With LAK on r2SCAN geometries, we obtain for an In atom (bonded to 5 O; 2.90 Å from the defect) at interstitial H (charge -1; as a hydroxyl; nearest metals Ga at 2.5 Å, In at 2.5 Å, In at 2.9 Å, In at 2.9 Å and Ga at 2.9 Å) in amorphous In-Ga oxide (In:Ga = 2:1) (remark: such values missed their lab check, which had only other elements; a learned potential made the glass; metals trap two of the electrons, and in HSE06 such forms are almost never as stable as charge +1; includes a lasting rearrangement of the glass) a ¹¹⁵In quadrupolar coupling constant C_Q of -145 MHz. With LAK on r2SCAN geometries, we obtain for an In atom (neighbours O at 2.08, 2.09, 2.17, 2.20, 2.25 and 2.42 Å; nearest metal In at 3.07 Å; 2.6 Å from the defect) at interstitial H (charge +1; as a hydroxyl; nearest metals In at 2.5 Å, In at 2.6 Å, In at 2.7 Å, In at 2.8 Å and In at 2.9 Å) in amorphous-phase In₂O₃ (remark: such values missed their lab check, which had only other elements; a learned potential made the glass) a ¹¹⁵In quadrupolar coupling constant C_Q of 268 MHz and an asymmetry parameter of the nuclear quadrupole interaction of 0.82. Calculations on an In atom (bonded to 5 O; 3.33 Å from the defect) (the lower in coupling of 2 such) at an O vacancy holding two H (charge 0; as two H on metals; the missing O was bonded to 1 In and 3 Zn; nearest metals In at 2.0 Å, Zn at 2.1 Å, Zn at 2.1 Å, Zn at 2.3 Å and In at 3.3 Å) in amorphous In-Zn oxide (In:Zn = 1:3) with r²SCAN (remark: such values missed their lab check, which had only other elements; a learned potential made the glass) yield a ¹¹⁵In quadrupolar coupling constant C_Q of 105 MHz and an asymmetry parameter of the nuclear quadrupole interaction of 0.77. With HSE06 on r2SCAN geometries, we obtain for an In atom (with a share of the trapped electrons; neighbours O at 2.13, 2.14 and 2.15 Å; nearest metal Zn at 2.65 Å; 4.02 Å from the defect) at interstitial H (charge -1; as a hydroxyl; nearest metals In at 2.5 Å, In at 2.6 Å, In at 2.6 Å, In at 2.8 Å and In at 2.9 Å) in amorphous In-Zn oxide (In:Zn = 5:1) (remark: such values missed their lab check, which had only other elements; a learned potential made the glass; it may ionize in a larger cell; metals trap two of the electrons, and in HSE06 such forms are almost never as stable as charge +1) a ¹¹⁵In quadrupolar coupling constant C_Q of -347 MHz and an asymmetry parameter of the nuclear quadrupole interaction of 0.35. Calculations on an In atom (bonded to 5 O and 1 H; to 6 O without the defect; 1.97 Å from the defect) at an O vacancy holding one H (charge +1; as H on metal; the missing O was bonded to 1 In and 2 Ga; nearest metals Ga at 1.7 Å, In at 2.1 Å, Ga at 2.3 Å, Ga at 3.2 Å and Ga at 3.4 Å) in amorphous indium gallium oxide with an atomic In:Ga ratio of 1:5 with HSE06 on r2SCAN geometries (remark: such values missed their lab check, which had only other elements; a learned potential made the glass) yield a ¹¹⁵In quadrupolar coupling constant C_Q of 360 MHz. Calculations on an In atom (bonded to 5 O; to 6 O without the defect; 2.39 Å from the defect) at an O vacancy (charge 0; the missing O was bonded to 4 In; nearest metals In at 1.7 Å, In at 2.4 Å, In at 2.5 Å, In at 2.8 Å and Zn at 3.7 Å) in amorphous In-Zn oxide (In:Zn = 2:1) with HSE06 on r2SCAN geometries (remark: such values missed their lab check, which had only other elements; a learned potential made the glass; includes a lasting rearrangement of the glass) yield a ¹¹⁵In quadrupolar coupling constant C_Q of -75 MHz. With r²SCAN, we obtain for an In atom (bonded to 6 O at 2.06 to 2.40 Å) in amorphous In-Ga oxide (In:Ga = 1:1) (defect-free, quenched sample 8) (remark: such values missed their lab check, which had only other elements; a learned potential made the glass) a ¹¹⁵In quadrupolar coupling constant C_Q of -219 MHz and an asymmetry parameter of the nuclear quadrupole interaction of 0.85. Calculations on an In atom (bonded to 5 O; 3.75 Å from the defect) at an O vacancy (charge 0; the missing O was bonded to 4 In; nearest metals In at 2.0 Å, In at 2.1 Å, In at 2.5 Å, In at 2.7 Å and Ga at 3.4 Å) in amorphous indium gallium zinc oxide with an atomic ratio of In:Ga:Zn = 4:1:1 with HSE06 on r2SCAN geometries (remark: such values missed their lab check, which had only other elements; a learned potential made the glass) yield a ¹¹⁵In quadrupolar coupling constant C_Q of -244 MHz.